Calculated properties

Task: estimate the ωB97M-V//r2SCAN+rVV10 result for the reaction N-H* + Si3H8 → N-SiH(SiH3)2* + H2 on amorphous Si3N4 with 4.3 NH2 and 4.3 NH per nm² (1.16 nm² cell) (remark: not checked against measurements; its edge-sharing tetrahedra may be unusually reactive; one patch of a glass that a learned potential made; the slab has a lower form).
Answer: adsorbed-product state energy with respect to the isolated reactants -0.84 eV, reaction energy including product desorption, relative to the separated reactants -0.73 eV and desorption energy of the gaseous by-product 0.11 eV

Q: What does optB88-vdW//r2SCAN+rVV10 give for the reaction Ru(tmm)(CO)3 → Ru(tmm)(CO)2* + CO (Ru(tmm)(CO)3 = tricarbonyl(trimethylenemethane)ruthenium) at a full inhibitor layer of (dimethylamino)trimethylsilane (bound by SiMe3(NMe2) + H* → SiC3H9* + C2H7N; 2.5 per nm²) on amorphous HfO2 with 6.7 OH per nm² (1.19 nm² cell) (remark: not checked against measurements; one patch of a glass that a learned potential made; the separated products may be too high)?
A: The reaction energy including product desorption, relative to the separated reactants is 1.63 eV.

Q: What does r2SCAN+rVV10 give for the reaction Si-N + HF → Si-F + H-N of one molecule with one Si-N bond in amorphous Si₂₈B₂₄N₅₄C₈H₁₀ cell representing SiBCN with 8 at.% H (single representative site, r(Si–N) = 1.74 Å, 4 N on the attacked Si, 1 B + 2 Si on the leaving N, angles to the bond 116°/121°) (remark: this method missed its lab check on reaction energies; the glass is a bond-switching model; other bonds change too; this glass's gap and easiest reactions may be those of defects; the attacked bond doesn't fully break)?
A: The reaction energy ΔE referenced to the isolated molecule and the bare glass, negative if favorable is -0.10 eV.

Q: What does optB88-vdW//rev-vdW-DF2 give for the reaction SiI3OC(CH3)(CHC(CH3)(O))* → acac* + SiI3* on Ni/Si-terminated NiSi(111) (acac: acetylacetonate) (remark: not checked against measurements; a lower, chelated state may have been missed)?
A: The reaction energy E_rxn, non-interacting separate adsorbates is -1.09 eV.

Q: What does rev-vdW-DF2//r2SCAN+rVV10 give for the reaction HfCl4 → HfCl3* + Cl* at a full inhibitor layer of ethanol (bound by EtOH → C2H5O* + ½ H2; 5.7 per nm²) on Ru (0001), bare (lateral cell area: 1.57 nm²) (remark: not checked against measurements; the inhibitors move aside, over an unknown barrier)?
A: The adsorbed-product state energy with respect to the isolated reactants is -1.83 eV.

Task: estimate the RPBE//rev-vdW-DF2 result for the reaction between adsorbed TiF₂ and adsorbed H giving adsorbed TiF and adsorbed HF on Si-terminated C49-TiSi₂(021) (indexed with a < c < b) (remark: this method puts whole depositions too far uphill; the surface itself rearranges).
Answer: reaction energy E_rxn, non-interacting separate adsorbates 1.12 eV

Q: What does RPBE//rev-vdW-DF2 give for the conversion of adsorbed Al(C₂H₅)₃ and adsorbed IrCl(CO)₃ into adsorbed Al(C₂H₅)₃Cl and adsorbed Ir(CO)₃ on Al/Ir-terminated IrAl(110) (remark: this method puts whole depositions too far uphill; a bond is so stretched that an adsorbate may be little more than its pieces)?
A: The reaction energy E_rxn, non-interacting separate adsorbates is -0.29 eV.

Q: What does PBE0-D3(BJ) on r2SCAN+rVV10 geometries give for the reaction B-O + HF → B-F + H-O of one molecule with one B-O bond in BPSG oxide with atomic ratios B/Si = 3/14 and P/Si = 2/14 (simulation cell Si₂₈B₆P₄O₇₅) (single site chosen for a low-energy product: bond length 1.35 Å, B under attack bound to 3 O, departing O bound to 1 B and 1 Si with a bond angle of 134°) (remark: the same calculation in r2SCAN+rVV10 missed its lab check on reaction energies; the glass is a bond-switching model; the attacked bond doesn't fully break)?
A: The reaction energy ΔE referenced to the isolated molecule and the bare glass, negative if favorable is -1.04 eV.

Q: What does RPBE//r2SCAN+rVV10 give for the reaction triazole → C2H2N3* + H* (by N-H scission, with the H going to the surface's N; triazole = 1,2,4-triazole) on pristine TiN(100) (lateral cell area: 1.16 nm²) (remark: not checked against measurements)?
A: The E(adsorbed products) − E(separated reactants), with the surface annealed is -0.30 eV.

Q: What does HSE06-D3(BJ)//r2SCAN+rVV10 give for the reaction Si-H* + HfCp2Me2 → Si-Hf(C5H5)2Me* + CH4 (HfCp2Me2 = bis(cyclopentadienyl)dimethylhafnium) on H-capped silicon (100)-(2×1) surface, one H on each atom of the dimers (lateral cell area: 1.18 nm²) (remark: not checked against measurements)?
A: The adsorbed-product state energy with respect to the isolated reactants is -1.55 eV, the reaction energy including product desorption, relative to the separated reactants is -1.33 eV and the desorption energy of the gaseous by-product is 0.22 eV.

Task: estimate the rev-vdW-DF2 result for the reaction CNH* → CN* + H* on Sc/Si-terminated ScSi(010) (axes c < a < b) (remark: not checked against measurements; the program warned about an electronic state).
Answer: reaction energy E_rxn, non-interacting separate adsorbates -0.58 eV

Q: What does r2SCAN+rVV10 give for the reaction GeH2* → Ge* + H2(g) (elimination from an adsorbed fragment; the group's H leaves with one of its own H atoms) bridging the two atoms of one dimer (Ge and Ge) on otherwise clean Si(001)-2×1, with its top layer of Ge (2.36 nm² cell) (remark: not checked against measurements; the surface rearranged as it relaxed)?
A: The energy change of reaction, final state = separated products is 0.71 eV, the reaction energy to the adsorbed products, before desorption is 0.63 eV and the desorption energy of the gaseous product is 0.07 eV.

Task: estimate the r2SCAN+rVV10 result for the reaction O-H* + MoOF4 → O-MoF4(OH)* on amorphous SiO2 with 4.1 OH per nm² (1.45 nm² cell) (remark: not checked against measurements; one patch of a glass that a learned potential made; the slab has a lower form).
Answer: adsorbed-product state energy with respect to the isolated reactants -0.40 eV

Q: What does r2SCAN+rVV10 give for the reaction PH3(g) → PH2* + H* (dissociative adsorption; PH2 goes to the Si atom and H to the Ga atom) at the two atoms of one dimer (bare Si and bare Ga) on 2×1 reconstruction of the clean Si(001) surface (2.36 nm² slab cell) (remark: not checked against measurements)?
A: The energy change on going from the separated reactants to the product is -1.43 eV.

Q: What does r2SCAN+rVV10//rev-vdW-DF2 give for the reaction Al(C2H5)2(Cp)* → Al(C2H5)(Cp)* + C2H5* on Al/Rh-terminated RhAl(110) (remark: this method puts whole depositions too far uphill)?
A: The reaction energy E_rxn, non-interacting separate adsorbates is -0.06 eV.

Q: What does RPBE//rev-vdW-DF2 give for the elementary step CHCO* + * → CHC* + O* on Co(0001) (remark: not checked against measurements)?
A: The reaction energy E_rxn, non-interacting separate adsorbates is -0.21 eV.

Task: estimate the r2SCAN+rVV10 result for the reaction O-H* + MoOCl4 → O-MoCl4(OH)* on 4H-SiC(0001), with one OH on each top Si atom (0.98 nm² cell) (remark: not checked against measurements; on the hexagonally stacked one of this polytype's two terraces).
Answer: adsorbed-product state energy with respect to the isolated reactants 0.69 eV

Task: estimate the r2SCAN+rVV10//rev-vdW-DF2 result for the reaction CH3CHCHC* → CH2CHCHC* + H* on Al-terminated RuAl(100) (remark: not checked against measurements).
Answer: reaction energy E_rxn, non-interacting separate adsorbates 0.56 eV

Q: What does rev-vdW-DF2 give for the reaction BH2OC(CF3)(CHC(CF3)(O))* → BHOC(CF3)(CHC(CF3)(O))* + H* on Cu(111) (remark: not checked against measurements)?
A: The reaction energy E_rxn, non-interacting separate adsorbates is 0.06 eV.

Task: estimate the RPBE//rev-vdW-DF2 result for the reaction SiHI3* → SiI3* + H* on Si-terminated TiSi(210) (axes b < c < a) (remark: not checked against measurements; an adsorbate has partly split).
Answer: reaction energy E_rxn, non-interacting separate adsorbates -0.37 eV

Task: estimate the RPBE//rev-vdW-DF2 result for CF(ads) → C(ads) + F(ads) on W(110) (remark: not checked against measurements).
Answer: reaction energy E_rxn, non-interacting separate adsorbates -1.05 eV

Task: estimate the r2SCAN+rVV10 result for the reaction HfCpCl3 → Hf(C5H5)Cl2* + Cl* (HfCpCl3 = trichloro(cyclopentadienyl)hafnium) on a-WO₃ surface (4.1 OH nm⁻²) representing the native oxide of tungsten (lateral cell area: 1.46 nm²) (remark: not checked against measurements; one patch of a glass that a learned potential made).
Answer: adsorbed-product state energy with respect to the isolated reactants -0.07 eV

Q: What does optB88-vdW//r2SCAN+rVV10 give for the reaction MoCl5 → MoCl4* + Cl* at a full inhibitor layer of CF3COOH (bound by CF3COOH → C2OF3* + O* + ½ H2; 3.9 per nm²), less one molecule per cell, on Mo (110), bare (lateral cell area: 1.54 nm²) (remark: not checked against measurements; the inhibitors move aside, over an unknown barrier)?
A: The adsorbed-product state energy with respect to the isolated reactants is -1.68 eV.

Q: What does RPBE//rev-vdW-DF2 give for the reaction cyclo[CH2CH2CH2CH2CH2]* → cyclo[CH2CH2CH2CH2CH]* + H* on Si-terminated tetragonal MoSi2(112) (remark: not checked against measurements)?
A: The reaction energy E_rxn, non-interacting separate adsorbates is -0.66 eV.